Simulation summary

Q: What does HSE06 (relaxed in HSE06) give for interstitial H in amorphous Sn-Zn oxide (Sn:Zn = 1:2) (154-atom sample no. 4, Fermi level at the conduction band minimum, against ½H2) (remark: a learned potential made the glass; not checked against measurements)?
A: The lowest defect formation energy over all sites, charge state +1 is -1.06 eV and the formation energy at the most stable site in charge state -1 (hydride only at charge -1) is 0.76 eV.

Task: estimate the HSE06 hybrid DFT result for Hf on Al's site next to a vacancy of O in θ-Al2O3 (C2/m) (charge 0, spin 1/2, on the Al site with 6 O at a mean 1.93 Å and the O site with 3 Al at a mean 1.79 Å, about Cs symmetry, nucleus: O with 2 Al at 1.75 to 1.89 Å and 1 Hf at 2.07 Å, 2.07 Å from the atom with the most spin, mean of 2 alike).
Answer: smallest-magnitude principal value of the ¹⁷O hyperfine tensor 2.66 MHz, oxygen-17 hyperfine interaction tensor eigenvalue with the middle absolute value 2.86 MHz, ¹⁷O A-tensor eigenvalue of largest magnitude -11.9 MHz and core spin-polarisation contribution to A_iso(¹⁷O) 3.39 MHz

Q: What does PBEsol ΔSCF on r²SCAN+rVV10 geometries give for a C atom (in C13H17HfO; bonded to 3 H and C; 4.8 Å above the adsorbate-free surface's top heavy atom) of reacted Hf(MeCp)2Me(OMe) (split into C13H17HfO (on Mo and O) and CH3 (on Mo)) on Mo(110)-(2×1) with 0.5 ML of O in threefold hollow sites (θ = 0.55 nm⁻²) (remark: its lab check passed, but had no case like this; other products may be lower; the hole is probably overscreened in this small cell; a charge-transfer final state, so the main line may lie higher)?
A: The E_B(C 1s) (E_F = 0, calibrated to one experimental line) is 285.87 eV.

Task: estimate the r²SCAN+rVV10 result for a w-Al0.67Sc0.33N(0001) capacitor (Pt(111) electrodes, shorted, V = 0) (8 cation planes thick, ordered alloy with zigzag chains of the rarer cation, fcc Pt strained to fit the film, abrupt single-domain model, polarized from bottom to top, with one N vacancy in the layer of cation plane 3 from the bottom, one per 55 Å², neutral cell, planes counted from the interface that the polarization points away from) (remark: not checked against measurements).
Answer: shift of the local bands in cation layer 7 caused by the defect, measured from the Fermi energy -0.16 eV and shift of the local bands in cation layer 8 caused by the defect, measured from the Fermi energy -0.07 eV

Q: What does transition-state theory with Eckart tunneling on CCSD(T)//ωB97X-D3(BJ) give for the protonolysis channel of the gas-phase ZrCl4 + CH3C(O)OH reaction leading to Zr(CH3C(O)O)Cl3 + HCl (remark: the same calculation in ωB97M-V missed its lab check on rates; its basis overbinds saddles with such heavy atoms, so the barrier is probably too low)?
A: The log10 k at 100 °C (high-pressure limit, k in cm³ molecule⁻¹ s⁻¹) is -14.6, the log10 k at 200 °C (high-pressure limit, k in cm³ molecule⁻¹ s⁻¹) is -14.5, the log10 k at 300 °C (high-pressure limit, k in cm³ molecule⁻¹ s⁻¹) is -14.5 and the log10 k at 400 °C (high-pressure limit, k in cm³ molecule⁻¹ s⁻¹) is -14.4.

Q: What does LC-ωPBE-D3(BJ)/SMD//B3LYP-D4 give for the aqueous cleavage of the Si-N bond of Si(NH2)(OH)2-NH2 (a cluster model of silicon nitride) by H2PO4⁻ (3 further explicit waters, etchant at 1 mol/L, associative path) (remark: this method missed its lab check)?
A: The free energy of the pre-reaction complex with respect to the isolated reactants at 25 °C is 4.6 kJ mol⁻¹, the ΔG‡(TS1) vs. separated reactants (Si–O formation, 25 °C) is 25.1 kJ mol⁻¹, the free energy of intermediate 1 (adduct) at 25 °C with respect to the separated reactants is 17.1 kJ mol⁻¹, the ΔG of TS2 vs. separated reactants (H transfer, 25 °C) is 21.2 kJ mol⁻¹, the G_rel of intermediate 2 (adduct, 25 °C, reference: reactants at infinite separation) is -30.2 kJ mol⁻¹ and the free energy of the third transition state (Si-N bond breaking) with respect to the isolated reactants at 25 °C is -16.1 kJ mol⁻¹.

Task: estimate the harmonic transition-state theory on r²SCAN+rVV10//rev-vdW-DF2 result for the reaction CoCp(CO)2* → Co(cyclo[CCHCHCHCH])(CO)2* + H* on Co/Si-terminated CoSi(100) precovered with 15.4 H per nm² (1.56 nm² cell) (remark: the same calculation in rev-vdW-DF2 missed its lab check on clean surfaces' barriers; the barrier may be too high, as the path starts above the reactants' lowest state; the slab's lower magnetic state isn't used; may be too fast, as any rise to the separated fragments isn't counted).
Answer: base-10 logarithm of the forward reaction rate constant in s⁻¹ at 200 °C 7.4, base-10 logarithm of the forward reaction rate constant in s⁻¹ at 300 °C 8.3, base-10 logarithm of the forward reaction rate constant in s⁻¹ at 400 °C 8.9 and log10 of the reactive sticking coefficient at 300 °C, neglecting site blocking by the layer 0.0

Q: What does HISS give for a Si dangling bond (backed by three Si, a centre of the Pb family) near the interface of Si(001)/Si4O5N2 interface (0.9 Å into the Si from interface 1, total charge 0, reaction: Si• + HF → Si-F + H) (remark: one path at one site in one model; an end point may not be fully relaxed; not checked against measurements)?
A: The reaction energy at infinite separation of reactants and products is 0.74 eV.

Task: estimate the r²SCAN ΔSCF on r²SCAN+rVV10 geometries result for an O atom (in CO; bonded to C) of the adsorbed product of the step CCTBA → CO* + C11H10Co2O5* (CCTBA dissociates at its Co-C bond) on uncovered (111) face of iridium (θ = 0.98 nm⁻²) (remark: its lab check passed, but had no case like this; the product may have lower forms).
Answer: E_B(O 1s) (E_F = 0, calibrated to one experimental line) 530.05 eV

Task: estimate the ωB97M-V//ωB97X-D3(BJ) result for the gas-phase ligand exchange RhCl3 + Ga(CH3)3 → Rh(CH3)Cl2 + Ga(CH3)2Cl (remark: not checked against measurements; a ground state's spin is unsure).
Answer: relative enthalpy ΔH of the singlet TS in step 2 of 2 at 298 K (separated reactants as zero) -113.6 kJ mol⁻¹

Q: What does HSE06 hybrid DFT give for Sc replacing La in hexagonal La2O3 (#164) (total spin moment of 0 μB in the 0 charge state and 1 μB in the -1 charge state) (remark: the host itself traps this carrier about as well)?
A: The (-1/0) charge transition level above the VBM is 4.88 eV and the (-1/0) charge transition level below the CBM is 0.36 eV.

Q: What does r²SCAN on HSE06 geometries give for a pair made of Cl replacing O and N replacing O in monoclinic O2Zr (#14) (charge -1, spin 1/2, on the O site with 4 Zr at a mean 2.21 Å and the O site with 3 Zr at a mean 2.09 Å, about C1 symmetry, nucleus: Zr with 7 O at 2.06 to 2.28 Å, 3.11 Å from the atom with the most spin)?
A: The Voronoi atomic spin population ρ is 0.172 electrons.

Task: estimate the r²SCAN with HSE06 band edges result for Ag on Zr's site in HfZrO4 (P21) (an ordered alloy, with the pure elements as reservoirs) (remark: not checked against measurements).
Answer: E_form (E_F at midgap) 10.49 eV and favoured charge state with the Fermi energy at the middle of the band gap -2 e

Task: estimate the r²SCAN molecular dynamics result for the recoil ejection of F from the surface of aminated monoclinic HfO2(001), with 3.8 bridging NH2 and 3.8 bridging OH per nm², then modified (added HF: 5.7 per nm²) (F atom 2.32 Å below the topmost atom, with 1 F-Hf bond to the surface, 8.616 eV recoil along the outward surface normal, 1.06 nm² cell, 0 K, single trajectory) (remark: the fragment may still share charge with the slab where its flight was stopped).
Answer: PE gain (t = 5.87 fs) 0.92 eV, PE gain (t = 12.2 fs) 2.02 eV, PE gain (t = 17.88 fs) 2.54 eV, PE gain (t = 25.07 fs) 2.93 eV, PE gain (t = 31.29 fs) 3.27 eV and PE gain (t = 39.08 fs) 3.80 eV

Task: estimate the r2SCAN meta-GGA result for an O atom (bonded to 1 Ga and 3 Zn; 3.34 Å from the defect) at interstitial H (charge -1; as a hydroxyl; nearest metals Ga at 2.5 Å, Zn at 2.6 Å, Zn at 2.8 Å, Zn at 2.8 Å and Ga at 3.1 Å) in gallium zinc oxide (amorphous, 1 Ga per 1 Zn) (remark: not checked against measurements; a learned potential made the glass; metals trap two of the electrons; includes a lasting rearrangement of the glass; without the cell's charged background, about 0.2 eV higher per unit of positive charge; with the core hole its sign may differ).
Answer: initial-state oxygen 1s core-electron binding energy minus its mean value in the film without defects 0.12 eV and initial-state O 1s core-level binding energy shift relative to the same atom in the defect-free structure -0.32 eV

Q: What does r²SCAN+rVV10 give for polar orthorhombic (Pca21) HfO2 with Sc on 12.5% of the cation sites and W on 6.25% of the cation sites (stress-free, one quasi-random Hf26Sc4W2O64 cell, single domain, axis 1 the long one and 3 along the polarization as counted from fluorite)?
A: The clamped-ion contribution to the piezoelectric constant e33 is 0.61 C/m², the internal-strain contribution to the piezoelectric constant e33 is -2.20 C/m² and the clamped-ion elastic constant C33 is 455 GPa.

Task: estimate the r²SCAN+rVV10 result for a Zn interstitial defect in Bi3SbTe6 (#166) (ordered alloy).
Answer: shortest Zn–Sb bond length, q = 0 2.62 Å

Task: estimate the rev-vdW-DF2 result for the Cu(acac)2* → Cu(acac)* + acac* step on θ-phase CuAl2(001), Al-terminated, bearing 3.8 adsorbed CH3 per nm² (1.83 nm² cell, acac: acetylacetonate) (remark: this method missed its lab check on clean surfaces' barriers; the surface itself rearranges; the search may have missed a lower arrangement of the layer; the clean surface's value is doubtful).
Answer: transition-state energy relative to that on the clean surface, both referenced to the gas phase 0.07 eV

Task: estimate the PBEsol ΔSCF on r²SCAN+rVV10 geometries result for a C atom (in C6H15InN; bonded to 2 H, N and C) of the adsorbed product of the step O-H* + InMe2(dmp) → O-InMe(dmp)* + CH4 (dmp = 3-dimethylaminopropyl) on hydroxyl-terminated wurtzite ZnO(0001) with bridging OH at a surface density of 5.6 nm⁻² (θ = 0.92 nm⁻²) (remark: not checked against measurements; the slab has an unscreened polarization field; the product may have lower forms).
Answer: core-level C 1s binding-energy shift (relative to C bonded to 2 H, N and C in gaseous InMe2(dmp)) -2.07 eV

Task: estimate the RPBE//rev-vdW-DF2 result for Si2Cl6* → SiCl2SiCl3* + Cl* on the Si-terminated CoSi2(111) surface with 1.3 iPr-amd/nm² preadsorbed (1.49 nm² cell, iPr-amd: N,N'-diisopropylacetamidinate) (remark: the reactant is unbound in this method, so this means little).
Answer: activation barrier relative to the adsorbed reactant 1.80 eV

Task: estimate the G0W0@ωB97X-D3(BJ)//ωB97X-D3(BJ) result for gaseous CFCl2 (name: dichlorofluoromethyl radical) (remark: not checked against measurements).
Answer: ionisation energy of occupied level 13, counted from the highest, degenerate levels grouped 18.2 eV, ionisation energy of occupied level 14, counted from the highest, degenerate levels grouped 18.5 eV, ionisation energy of occupied level 15, counted from the highest, degenerate levels grouped 21.5 eV, ionisation energy of occupied level 16, counted from the highest, degenerate levels grouped 21.9 eV, ionisation energy of occupied level 17, counted from the highest, degenerate levels grouped 26.5 eV and ionisation energy of occupied level 18, counted from the highest, degenerate levels grouped 28.4 eV

Q: What does r2SCAN meta-GGA give for B migration by the interstitial mechanism in TiSi2 (Cmcm) (on the way B takes a site of Si and pushes that atom out, at the highest saddle for diffusion in three dimensions, B next to 3 Si and 1 Ti, host Si displaced off the lattice sites) (remark: rough, from a coarse k-mesh)?
A: The Ω_rel is 13.6 Å^3.

Q: What does r²SCAN+rVV10 give for magnesium- and antimony-doped TiO2 anatase (2 Mg and 4 Sb in place of titanium in 12 formula units) (most stable ordering identified (P-1), optimized at zero stress, undistorted anatase axes labeled so that a ≤ b) (remark: not checked against measurements)?
A: The a is 3.843 Å, the b lattice parameter is 3.857 Å, the c is 9.694 Å, the V_f.u. is 35.92 Å^3 and the maximum deviation of the cell angles from 90° is 0.2 degrees.

Q: What does HSE06 on r²SCAN geometries give for a Ga atom (bonded to 4 O; 3.65 Å from the defect) at an O vacancy holding two H (charge +2; as one H on metal and a hydroxyl; the missing O was bonded to 3 Ga; nearest metals Ga at 1.9 Å, Ga at 2.2 Å, Ga at 2.3 Å, In at 3.5 Å and Ga at 3.7 Å) in amorphous In-Ga oxide (In:Ga = 1:5) (remark: such values missed their lab check; a learned potential made the glass)?
A: The nuclear quadrupole coupling constant C_Q of ⁷¹Ga is 25.5 MHz.

Task: estimate the harmonic transition-state theory on RPBE//rev-vdW-DF2 result for the reaction ScCp2Cl* + SiCl3* → ScCp2* + SiCl4* on Sc/Si-terminated ScSi(010) (axes c < a < b) (remark: the path's real top is probably higher; only an estimate, as no saddle converged; a reactant or product has no intact minimum).
Answer: log10 of the forward rate constant in s⁻¹ at 200 °C, per site at unit coverages -5.1, log10 of the forward rate constant in s⁻¹ at 300 °C, per site at unit coverages -2.1 and log10 of the forward rate constant in s⁻¹ at 400 °C, per site at unit coverages 0.1

Task: estimate the r²SCAN+rVV10 result for vacancy-compensated Sc-doped Pca2₁ HfO2, Sc on 12.5% of cation sites and vacancies on 3.12% of O sites ((001) film, +2% biaxial strain, Hf28Sc4O62 SQS cell, homogeneous polarization switching with polar and spacer layers interchanged).
Answer: volume per cation site (TS) 34.17 Å^3 and computed E_gap (at the transition state) 3.56 eV

Q: What does DD-r²SCAN give for Ga on Sb's site in zinc-blende GaSb (F-43m) (in its lowest form at each charge) (remark: not checked against measurements)?
A: The charge-state -1 relaxation volume, Fermi level pinned to the valence band edge is -9.5 Å^3, the charge-state -1 relaxation volume, Fermi level pinned to the conduction band edge is -32.7 Å^3, the dE_f/dε_∥ ((001) biaxial strain, tension positive, charge state -1, E_F = E_VBM) is 37 meV/%, the minimum ∂E_form/∂ε over orientations, uniaxial tension along [110] with lateral relaxation, charge state -1, Fermi level at E_v is -3 meV/% and the formation energy change per unit tensile strain under [110] uniaxial stress, highest value over orientations, q = -1, E_F at the valence band maximum is 39 meV/%.

Q: What does LAK on r²SCAN geometries give for an O atom (bonded to 3 In and 1 Ga; 3.43 Å from the defect) at an O vacancy (charge +2; the missing O was bonded to 2 In and 1 Ga; nearest metals Ga at 1.7 Å, In at 2.1 Å, In at 2.3 Å, In at 3.2 Å and Ga at 3.3 Å) in amorphous 3:1:1 indium-gallium-zinc oxide (remark: such values missed their lab check; a learned potential made the glass)?
A: The ¹⁷O quadrupolar coupling constant C_Q is -2.66 MHz.

Task: estimate the PBEsol on HSE06 geometries result for a pair made of B replacing C and B replacing C in 3C-CSi (#216) (3C, q = +1, S = 1/2, approx. Cs point group) (remark: probably depends on the cell's size).
Answer: spin population summed over all B atoms 0.17 electrons, spin population summed over all C atoms 0.67 electrons and spin population summed over all Si atoms 0.16 electrons

Task: estimate the HISS result for the H-decorated V_O near the interface between amorphous Al2O3 and the (-201) face of β-Ga2O3 (site 6.0 Å deep in the β-Ga2O3 layer from interface 1) (remark: one site in one model; the passivant doesn't stay bonded at the defect; not checked against measurements).
Answer: energy gain on capture of a free H atom (positive if bound) without change of the charge state +2 1.23 eV

Task: estimate the LAK on r²SCAN geometries result for an O atom (bonded to 3 Ga at 1.83 to 1.87 Å) in amorphous Ga2O3 (defect-free, quenched sample 5) (remark: such values missed their lab check; a learned potential made the glass).
Answer: ¹⁷O quadrupolar coupling constant C_Q 6.04 MHz

Q: What does r²SCAN+rVV10 give for Co_3 supported on non-terminated Ge(100) with a p(2×2) buckled-dimer structure (putative ground state, reactive adsorption included) (remark: this method missed its lab check; may include a change of the surface itself; an atom lies within the surface; includes the cost of raising sunken adatoms to the surface; it reacts with the surface, and a lower structure may well be missing)?
A: The −E_form per atom of the adsorbed cluster, relative to isolated adatoms (positive = stable) is -0.20 eV.